Computed values

| compound | space group | system | functional | remark | result |
|---|---|---|---|---|---|
| Ag(111) slab, initially bare, with I surface coverage of 10.4 atoms per square nanometre | - | reaction HI(g) → I(surface) + 1/2 H2(g), 0.86 nm² supercell | r2SCAN+rVV10 | this method missed its lab check; a rebuilt layer, which a real surface needn't reach | mean differential reaction energy over the range from zero to this coverage -1.16 eV |
| zinc adatom on molybdenum (110) | - | - | DFT (PBEsol) | the same calculation in r2SCAN+rVV10 missed its lab check on barriers | ΔE_hop, easy direction 0.244 eV |
| diamond cubic Si | #227 | Te at a substitutional site (Te_Si), q = +2, defect density 1×10²⁰ cm⁻³, without phonon-carrier scattering | HSE06 (partly with r2SCAN force constants) + T-matrix and Boltzmann transport | the same calculation in r2SCAN missed its lab check on dopants that give free carriers | κ_L (300 K, defect mass perturbation only) 76.8 W/(m·K); lattice thermal conductivity κ_L at 300 K including only the force-constant perturbation of the defect 142 W/(m·K) |
| substrate-free HfO2 film 8 cation layers thick, cut parallel to the (110) plane of the tetragonal P42/nmc crystal | - | indices based on a 3.6 × 3.6 × 5.2 Å unit cell, bare surfaces | r2SCAN+rVV10 | not checked against measurements; it may have no barrier to the lower form; only metastable | γ_surf (mean of both faces) 2.16 J m⁻²; energy above the bulk monoclinic (P21/c) polymorph 565.1 meV per cation; ΔE above the lowest-energy configuration found for the same film 143 meV per cation; magnitude of the vacuum-level step across the film 0.01 eV |
| H interstitial in amorphous In-Ga-Zn-O (In:Ga:Zn = 5:1:6) | - | electron chemical potential at the CBM, ½H2 as the reservoir | r2SCAN meta-GGA | a learned potential made the glass; the activation energy is too high, to judge by measurements | sample-to-sample standard deviation of the sum of the lowest formation energy and the long-range migration barrier, charge state +1 0.11 eV |
| gaseous RuI2(CO) | - | name: carbonyldiiodoruthenium | ωB97M-V without VV10//ωB97X-D3(BJ) | not checked against measurements | average static electronic dipole polarizability 20.1 Å³ |
| alpha-cristobalite SiO2 (101) surface, single silanol coverage 4.9 /nm² | - | reaction Y-O-H* + Hf(NMe2)4 → Y-O-Hf(NMe2)3* + HNMe2 (next cycle's ligand exchange; following O-H* + YCp3 → O-Y(C5H5)2* + CpH and then O-Y(C5H5)2* + H2O → O-Y(C5H5)(OH)* + CpH and then O-Y(C5H5)(OH)* + H2O → O-Y(OH)2* + CpH; the grafted Y is bonded to three O and one OH of the surface), 1.63 nm² supercell | RPBE//r2SCAN+rVV10 | r2SCAN+rVV10 missed its lab check on barriers; a barrierless path may exist; a lower path may exist; a surface group had already gained or lost an atom, unlike in the equation; includes a rearrangement after desorption; the reference surface relaxed to a lower form; the starting fragment isn't quite the equation's | ΔE‡_overall, largest rise from any state to a subsequent one, desorption step included 0.32 eV |
| the gas-phase dissociative electron attachment e⁻ + IrF → Ir⁻ + F | - | - | r2SCAN-D4//ωB97X-D3(BJ) | not checked against measurements; includes a large, rough spin-orbit shift | thermodynamic threshold energy at 0 K 2.73 eV |